α-AlF3 (R-3c), interstitial Co
functional: HSE06
remark: a lower state may be missing; less sure for a partly filled d or f shell; a charge may not be stable; the host's gap may be too narrow; this method missed its lab check
(2−/−) level relative to the valence band maximum: 10.42 eV
(2−/−) level's depth below the conduction band minimum: 0.11 eV

H interstitial in an Pt(111)-electroded amorphous Al2O3 stack, distance to the outermost electrode plane 1.1 Å, interface 1, sheet density 9.9×10¹³ cm⁻²
functional: PBEsol
remark: one site in one model
number of electrons transferred from the defect to the electrode (Bader): 0.00
Bader effective charge of the H atom (negative = electrons gained): 0.02 e

a-In–Ga–Zn–O with cation ratio In:Ga:Zn = 1:3:2, O atom (bonded to 1 In, 1 Ga and 2 Zn at 1.86 to 2.32 Å), sample 7, generated by quenching, no defect introduced
functional: r2SCAN
remark: such values missed their lab check; a learned potential made the glass
¹⁷O quadrupolar coupling constant C_Q: -2.19 MHz
η_Q: 0.84

wurtzite Al0.67Sc0.33N with Y on 12.5% of the cation sites, stress-free, one quasi-random Al26Sc16Y6N48 cell, single domain
functional: r2SCAN
remark: not checked against measurements
C11: 264 GPa
C12: 146 GPa
C13: 128 GPa
C33: 184 GPa
C44: 97 GPa

the gas-phase reaction Ga(dmamp) → Ga + dmamp, dmamp: 1-dimethylamino-2-methyl-2-propoxo
functional: r2SCAN-D4//PBE0-D3(BJ)
remark: not checked against measurements
reaction enthalpy for bond cleavage at 298 K: 397.4 kJ/mol

AlN(0001) with a mixed 3:1 NH2:NH3 termination, one group on every top Al atom, methoxo(methyl)bis(methylcyclopentadienyl)hafnium adsorbed, lateral cell area: 1.00 nm²
functional: transition-state theory on ωB97M-V//r2SCAN+rVV10
remark: not checked against measurements; the polar slab has an unscreened field
Arrhenius activation energy of molecular desorption at 250 °C: 0.83 eV
log10 of the rate coefficient for molecular desorption in s⁻¹ at 150 °C: 8.2
log10 of the rate coefficient for molecular desorption in s⁻¹ at 250 °C: 10.1
log10 of the rate coefficient for molecular desorption in s⁻¹ at 350 °C: 11.4
log10 of the rate coefficient for molecular desorption in s⁻¹ at 450 °C: 12.3

amorphous In-Ga-Zn oxide (In:Ga:Zn = 2:3:1), Ga atom (bonded to 5 O; 3.81 Å from the defect) at interstitial H (charge -1; as a hydroxyl; nearest metals Ga at 2.3 Å, Ga at 2.4 Å, Ga at 2.5 Å, In at 2.5 Å and In at 2.8 Å)
functional: r2SCAN
remark: not checked against measurements; a learned potential made the glass; it may ionize in a larger cell; metals trap two of the electrons, and in HSE06 such forms are almost never as stable as charge +1; without the cell's charged background, about 0.2 eV higher per unit of positive charge; with the core hole its sign may differ
Ga 1s binding energy shift without final-state effects, relative to the Ga average in the defect-free film: -0.18 eV
Ga 1s binding energy shift without final-state effects, relative to the same atom in the absence of the defect: 0.14 eV

slab model of the orthorhombic Pca21 HfO2 (111) surface (free-standing, 5 cation layers), P ∥ c, 1 × (O → 2 Cl) per face, 45 Å² cell
functional: r2SCAN+rVV10
remark: not checked against measurements
bond length averaged over cation layer 1 counting inward from the face toward which the polarization points: 2.145 Å
bond length averaged over cation layer 2 counting inward from the face toward which the polarization points: 2.117 Å
bond length averaged over cation layer 3 counting inward from the face toward which the polarization points: 2.120 Å
bond length averaged over cation layer 4 counting inward from the face toward which the polarization points: 2.115 Å
bond length averaged over cation layer 5 counting inward from the face toward which the polarization points: 2.152 Å